First-principles data

We ran r2SCAN meta-GGA on Ag3Al [Imm2] and found that its average Bader charge of Ag is -0.34 e and its average Bader charge of Al is 1.03 e.
We ran r2SCAN+rVV10 on La₆Bi₃Sb₂Se [C2/m, monoclinic] and found that its average Bader charge of La is 1.57 e, its average Bader charge of Bi is -1.57 e, its average Bader charge of Sb is -1.65 e and its average Bader charge of Se is -1.43 e.